First-principles data

reaction Al(C2H5)2(acac)* → Al(C2H5)(acac)* + C2H5* on Al/Sc-terminated Al3Sc(111), acac: acetylacetonate by RPBE//rev-vdW-DF2 (remark: the reactant is unbound in this method, so this means little) -> forward barrier Ea,fwd, referenced to the adsorbed reactant 1.15 eV
SiGe (F-43m) with In replacing 3.12% of the Si atoms (7.3×10²⁰ cm⁻³), ordered alloy, periodic array of neutral dopants, at the undoped r2SCAN lattice, no spin-orbit coupling by TASK on r²SCAN geometries (remark: not checked against measurements) -> energy of the VBM above the Fermi level for the undoped host at the same hole concentration, assuming rigid bands 0.329 eV, DOS(EF) of the pristine host under equivalent rigid-band hole doping 3.6e+21 per eV per cm³
gas-phase ligand exchange MoO2(acac)2 + AlH3 → MoH(O)2(acac) + AlH2(acac), acac: acetylacetonate by ωB97X-D3(BJ) -> molar reaction entropy ΔrS at T = 298 K and p = 1 bar 37.8 J/(mol K), ΣZPE(products) − ΣZPE(reactants) 9.5 kJ/mol
zinc-blende GaSb (F-43m, no. 216), Ge_Sb, in the growth that favours it most, with chemical potentials relative to the elements of 0 eV for Ge and -0.42 eV for Sb by r²SCAN+rVV10 with HSE06 band edges + a hydrogenic model with r²SCAN's band mass (remark: an unsure finite-size correction; not checked against measurements) -> E_f(q = 0, EF = E_VBM) 0.35 eV
ZrAl3 (I4/mmm, no. 139), Zr_Al, site of multiplicity 4 and symmetry mmm., D023 structure by RPBE + dilute-defect thermodynamics (remark: not checked against measurements) -> Arrhenius formation energy at 300 °C at exact stoichiometry 2.47 eV, Arrhenius formation energy at 300 °C in Al-rich material (0.2 at.% excess Al) 4.32 eV, Arrhenius formation energy at 300 °C in Zr-rich material (0.2 at.% excess Zr) 1.04 eV
transition state in the aqueous oxidation of the Si-H bond of Si(GeH3)2(SiH3)-H (a cluster model of SiGe) by peracetic acid, 3 further explicit waters, etchant at 1 mol/L, one-step oxidation; at this point: Si-O forms, H-O forms, Si-H breaks, O-O breaks and H transfer by B3LYP-D4/C-PCM -> interatomic distance r(Si-H) for the bond to the departing group 1.593 angstrom, absolute value of the imaginary frequency 793 cm^-1, Si-O distance (forming bond) 2.902 angstrom, angle of the bond being formed to the leaving-group bond 10 deg
an isolated pair of neutral Ge and Os atoms, lowest electronic state found, the interaction energy over the bare nuclei's repulsion by scalar-relativistic r²SCAN (remark: not checked against measurements; lacks spin-orbit coupling, which matters here) -> screening function φ(1 Å) 0.00517, screening function φ(1.1 Å) 0.00355, screening function φ(1.2 Å) 0.00243, screening function φ(1.3 Å) 0.00165, screening function φ(1.4 Å) 0.00107, screening function φ(1.5 Å) 0.000648
fragmentation of an isolated AsCl2(NCO) molecule into AsCl2⁻ and NCO upon electron attachment by CCSD(T)//ωB97X-D3(BJ) (remark: not checked against measurements; a ground state's spin is unsure) -> minimum energy thermochemically required for the reaction at 0 K 1.50 eV